First-principles data

Compound & Space group & Case & Functional & Result \\
\hline
HfTi3O8 & C2/m & +1.5% uniaxial strain along [001], other dimensions held & r2SCAN & m$_{h}$* (harmonic average over directions) 2.825 m0; energy relative to the unstrained structure 2.248 meV per atom; uniaxial stress σ (positive in tension) 4.340 GPa \\
LiAg3Rh2O6 & C2/m & - & r2SCAN & magnetic moment 0.17 μB per atom \\
Mn2PAs & P-6m2 & - & SevenNet-l3i5 (machine-learned potential) & min. optical phonon freq. at Γ (imag. as negative) 125.7 cm^-1 \\
Ta$_{2}$ZnSi & Pmmm, No. 47 & constrained to the Ta$_{2}$ZnGe lattice & SCAN & density of states N(E) averaged over approximately E$_{F}$ ± 0.2 eV 0.423 states/eV per atom \\